wurtzite aluminium nitride, (O_N–Sc_Al) defect complex, lowest-energy structure taken separately for each charge by r2SCAN meta-GGA (remark: not checked against measurements) -> relaxation volume in charge state +1 with the Fermi level at the valence band maximum 5.7 Å³, relaxation volume ΔV_rel of the +1 charge state, Fermi energy at the conduction band edge 12.4 Å³, sensitivity of the defect formation energy to biaxial tensile strain in the (001) plane, charge state +1, electron chemical potential at the VBM -71 meV/%, strain derivative of the defect formation energy for uniaxial stress along [100] (tensile strain positive), charge state +1, EF at the VBM, minimum over defect orientations -36 meV/%, max ∂E_form/∂ε for [100] uniaxial stress, tension positive, maximum taken over orientations, charge state q = +1, εF = VBM -5 meV/%
bixbyite scandium(III) oxide, Cl_i center, in the most stable geometry along its diffusion pathway by r2SCAN meta-GGA (remark: a rival form or path lies close; not checked against measurements) -> relaxation volume in charge state +1 with the Fermi level at the valence band maximum 19.6 Å³, relaxation volume ΔV_rel of the +1 charge state, Fermi energy at the conduction band edge 21.0 Å³
zinc-blende GaAs [F-43m], N on As's site next to a vacancy of Ga, in its lowest form at each charge by r2SCAN meta-GGA -> relaxation volume in charge state -3 with the Fermi level at the valence band maximum -31.6 Å³, relaxation volume ΔV_rel of the -3 charge state, Fermi energy at the conduction band edge -84.8 Å³, sensitivity of the defect formation energy to biaxial tensile strain in the (001) plane, charge state -3, electron chemical potential at the VBM 164 meV/%, strain derivative of the defect formation energy for uniaxial stress along [110] (tensile strain positive), charge state -3, EF at the VBM, minimum over defect orientations 55 meV/%, max ∂E_form/∂ε for [110] uniaxial stress, tension positive, maximum taken over orientations, charge state q = -3, εF = VBM 106 meV/%
hexagonal La2O3 [P-3m1], Y on La's site next to interstitial O, in its lowest form at each charge by r2SCAN meta-GGA (remark: not checked against measurements) -> relaxation volume in charge state +2 with the Fermi level at the valence band maximum 16.0 Å³, relaxation volume ΔV_rel of the +2 charge state, Fermi energy at the conduction band edge 16.6 Å³, sensitivity of the defect formation energy to biaxial tensile strain in the (001) plane, charge state +2, electron chemical potential at the VBM -73 meV/%, strain derivative of the defect formation energy for uniaxial stress along [100] (tensile strain positive), charge state +2, EF at the VBM, minimum over defect orientations -33 meV/%, max ∂E_form/∂ε for [100] uniaxial stress, tension positive, maximum taken over orientations, charge state q = +2, εF = VBM -4 meV/%
rock-salt tantalum monocarbide [Fm-3m], Nb_Ta center by DFT (PBEsol) (remark: not checked against measurements) -> defect relaxation volume 0.2 Å³, slope of the defect formation energy versus biaxial strain in the (001) plane (tensile positive) -6 meV/%, formation energy change per unit tensile strain under [100] uniaxial stress -3 meV/%
sapphire (aluminium oxide), (Mg_Al–Cu_i) defect complex, lowest-energy structure taken separately for each charge by HSE06 hybrid DFT (remark: not checked against measurements) -> relaxation volume in charge state 0 13.5 Å³, strain derivative of the formation energy in charge state 0 under tensile biaxial strain in the (001) plane -228 meV/%, slope of defect formation energy vs. axial tensile strain, uniaxial stress in the [100] direction, q = 0 -80 meV/%
4H-carborundum, (O_C–Sc_Si) defect complex, lowest-energy structure taken separately for each charge by HSE06 hybrid DFT (remark: not checked against measurements) -> relaxation volume in charge state 0 9.8 Å³, strain derivative of the formation energy in charge state 0 under tensile biaxial strain in the (001) plane -299 meV/%, lowest slope of formation energy vs. tensile strain among defect orientations, uniaxial stress along [100], charge 0 -181 meV/%, strain derivative of the defect formation energy for uniaxial stress along [100] (tensile strain positive), charge state 0, maximum over defect orientations -66 meV/%
monoclinic zirconium oxide, (F_O–Nb_Zr) defect complex, lowest-energy structure taken separately for each charge by DD-r2SCAN (remark: the pair may not be bound; not checked against measurements) -> relaxation volume in charge state +2 with the Fermi level at the valence band maximum -4.9 Å³, relaxation volume ΔV_rel of the +2 charge state, Fermi energy at the conduction band edge -4.3 Å³, sensitivity of the defect formation energy to biaxial tensile strain in the (001) plane, charge state +2, electron chemical potential at the VBM 131 meV/%, ∂E_form/∂ε for [100] uniaxial loading with free lateral relaxation, tensile strain positive, charge +2, Fermi energy at the VBM 103 meV/%
diamond-cubic Ge [Fd-3m], vacancy of Ge next to a vacancy of Ge, in its lowest form at each charge by HSE06 hybrid DFT (remark: the spin is unsure) -> relaxation volume in charge state -2 with the Fermi level at the valence band maximum -28.7 Å³, relaxation volume ΔV_rel of the -2 charge state, Fermi energy at the conduction band edge -45.0 Å³, sensitivity of the defect formation energy to biaxial tensile strain in the (001) plane, charge state -2, electron chemical potential at the VBM 169 meV/%, strain derivative of the defect formation energy for uniaxial stress along [110] (tensile strain positive), charge state -2, EF at the VBM, minimum over defect orientations 58 meV/%, max ∂E_form/∂ε for [110] uniaxial stress, tension positive, maximum taken over orientations, charge state q = -2, εF = VBM 108 meV/%
zirconium orthosilicate (ZrSiO4) [I4_1/amd], (N_O–N_O) defect complex, lowest-energy structure taken separately for each charge by DD-r2SCAN (remark: not checked against measurements) -> relaxation volume in charge state 0 1.7 Å³, strain derivative of the formation energy in charge state 0 under tensile biaxial strain in the (001) plane 32 meV/%, lowest slope of formation energy vs. tensile strain among defect orientations, uniaxial stress along [100], charge 0 -13 meV/%, strain derivative of the defect formation energy for uniaxial stress along [100] (tensile strain positive), charge state 0, maximum over defect orientations 44 meV/%
low quartz (silicon dioxide), (Al_Si–Cu_i) defect complex, lowest-energy structure taken separately for each charge by r2SCAN meta-GGA (remark: not checked against measurements) -> relaxation volume in charge state +1 with the Fermi level at the valence band maximum 13.4 Å³, relaxation volume ΔV_rel of the +1 charge state, Fermi energy at the conduction band edge 28.3 Å³
zinc-blende gallium(III) phosphide, As_Ga center, lowest-energy structure taken separately for each charge by r2SCAN meta-GGA (remark: not checked against measurements) -> relaxation volume in charge state 0 9.2 Å³, strain derivative of the formation energy in charge state 0 under tensile biaxial strain in the (001) plane -58 meV/%, slope of defect formation energy vs. axial tensile strain, uniaxial stress in the [110] direction, q = 0 -29 meV/%